r²SCAN+rVV10 run on Sc-doped antipolar orthorhombic Pbca HfO₂ with 12.5% Sc on the cation sites and 3.12% charge-compensating O vacancies on the O sites, polar-phase (001) in-plane lattice, ε_∥ = +2%, this phase in its lowest-energy epitaxial orientation, single quasirandom Hf₂₈Sc₄O₆₂ supercell finished: mean Bader charge of Sc = 2.13 e, mean Bader charge of Hf = 2.72 e, mean Bader charge of O = -1.37 e